Computed values

r²SCAN+rVV10 predicts that layered hexagonal (held flat) AlN with Li on 8.33% of the cation sites and Ti on 16.7% of the cation sites (stress-free, one quasi-random Al36Ti8Li4N48 cell) (remark: not checked against measurements) has an energy relative to the wurtzite phase of 73.8 meV per formula unit.
DFT (PBEsol) predicts that zinc and tin co-doped GaN, hexagonal BN-like polymorph with planarity enforced, 8.33% and 8.33% of cation sites respectively (stress-free, one quasi-random Ga40Zn4Sn4N48 cell) (remark: not checked against measurements) has an energy relative to the wurtzite phase of 405.1 meV per formula unit.
HSE06 on r²SCAN+rVV10 geometries predicts that Hf-substituted ZnO in the zinc blende structure, 4.17% of cation sites, charge-balanced by empty cation sites (4.17% of cation sites) (stress-free, one quasi-random Zn44Hf2O48 cell) (remark: not checked against measurements) has an energy relative to the wurtzite phase of 8.9 meV per formula unit.
r2SCAN meta-GGA predicts that calcium and silicon co-doped Al₀.₇₅Sc₀.₂₅N, hexagonal BN-like polymorph with planarity enforced, 2.08% and 2.08% of cation sites respectively (stress-free, one quasi-random Al34Sc12SiCaN48 cell) (remark: not checked against measurements) has an energy relative to the wurtzite phase of 135.7 meV per formula unit.
DFT (PBEsol) predicts that Ge-substituted Zn₀.₆₇Mg₀.₃₃O in the zinc blende structure, 4.17% of cation sites, charge-balanced by empty cation sites (4.17% of cation sites) (stress-free, one quasi-random Zn28Mg16Ge2O48 cell) (remark: not checked against measurements) has an energy relative to the wurtzite phase of 39.1 meV per formula unit.
HSE06 on r²SCAN+rVV10 geometries predicts that magnesium and molybdenum co-doped AlN, hexagonal BN-like polymorph with planarity enforced, 6.25% and 2.08% of cation sites respectively (stress-free, one quasi-random Al44Mg3MoN48 cell) (remark: not checked against measurements) has an energy relative to the wurtzite phase of 171.3 meV per formula unit.
r²SCAN+rVV10 gives Be-Si codoped zincblende AlN with 25% and 25% of the cations replaced, respectively (stress-free, one quasi-random Al24Be12Si12N48 cell) (remark: not checked against measurements) an energy relative to the wurtzite phase of 13.3 meV per formula unit.
r2SCAN meta-GGA predicts that cobalt-doped ZnO, hexagonal BN-like polymorph with planarity enforced, 8.33% cation-site doping (stress-free, one quasi-random Zn44Co4O48 cell) (remark: not checked against measurements; a structure has almost no gap, so the k-mesh may be too coarse) has an energy relative to the wurtzite phase of 119.9 meV per formula unit.
DFT (PBEsol) predicts that Li-Hf codoped zincblende AlN with 2.08% and 4.17% of the cations replaced, respectively (stress-free, one quasi-random Al45Hf2LiN48 cell) (remark: not checked against measurements) has an energy relative to the wurtzite phase of 57.6 meV per formula unit.
r²SCAN+rVV10 predicts that (Na, In)-codoped ZnO in the rocksalt structure (4.17% and 4.17% of cation sites, respectively) (stress-free, one quasi-random Zn44Na2In2O48 cell) (remark: this method missed its lab check) has an energy relative to the wurtzite phase of 104.5 meV per formula unit.
r²SCAN+rVV10 gives magnesium and vanadium co-doped AlN, hexagonal BN-like polymorph with planarity enforced, 25% and 12.5% of cation sites respectively (stress-free, one quasi-random Al30Mg12V6N48 cell) (remark: not checked against measurements) an energy relative to the wurtzite phase of 65.8 meV per formula unit.
DFT-LDA gives rock salt GaN with Li on 2.08% of the cation sites and Ti on 4.17% of the cation sites (stress-free, one quasi-random Ga45Ti2LiN48 cell) (remark: the same calculation in r2SCAN+rVV10 missed its lab check) an energy relative to the wurtzite phase of 765.5 meV per formula unit.